Calculated properties

r²SCAN+D3(BJ) gives ordered W0.25Mo0.75Se0.75Te1.25 [Pm] ((001) biaxial strain, ε = +1.5%) a longest Mo bond length in the first coordination shell of 2.948 Å and a strain along the (001) plane normal of -1.676 %.
PBE+D3(BJ) predicts that WMoO4 [Cm] (at 1.5 GPa) has a longest Mo bond length in the first coordination shell of 2.057 Å and a volume change of -2.422 %.
PBEsol predicts that MoFeAl6 [C2/m] (-1.2% biaxial strain in the (100) plane) has a longest Mo bond length in the first coordination shell of 2.825 Å and a strain along the (100) plane normal of 0.770 %.
PBEsol gives Mo3 Nb1 W1 [Fmm2] a longest Mo bond length in the first coordination shell of 3.200 Å.
rVV10 gives WMoTe4 [Pmma] (-1% uniaxial strain along [001]) a longest Mo bond length in the first coordination shell of 2.765 Å and an avg. transverse strain εT of 0.217 %.
PBEsol gives NbWMo2Ge8 [Pmmm] (+1% uniaxial strain along [100]) a longest Mo bond length in the first coordination shell of 2.768 Å and an avg. transverse strain εT of -0.276 %.
PBEsol gives MoFe [Cmme] (+1% uniaxial strain along [100]) a longest Mo bond length in the first coordination shell of 3.134 Å and an avg. transverse strain εT of -0.373 %.
PBE gives ordered W0.5Mo0.5O3 [Cmm2] (P = 3 GPa) a longest Mo bond length in the first coordination shell of 1.793 Å and a volume change of -2.200 %.
r2SCAN gives Mo1 Si6 W2 [C222] ((100) biaxial strain, ε = -0.8%) a longest Mo bond length in the first coordination shell of 2.654 Å and a strain along the (100) plane normal of 0.395 %.
PBEsol gives W3MoSi8 [C2/m] (+3% biaxial strain in the (001) plane) a longest Mo bond length in the first coordination shell of 2.680 Å and a strain along the (001) plane normal of -1.111 %.
PBE+D3(BJ) predicts that TaMoS4 [Pm] (-1.2% biaxial strain in the (001) plane) has a longest Mo bond length in the first coordination shell of 2.415 Å and a strain along the (001) plane normal of 0.421 %.
PBE gives MoCrB8 [C2/m] (at 6 GPa) a longest Mo bond length in the first coordination shell of 2.296 Å and a volume change of -2.120 %.
rev-vdW-DF2 gives W3MoTe8 [Pmm2] a longest Mo bond length in the first coordination shell of 2.734 Å.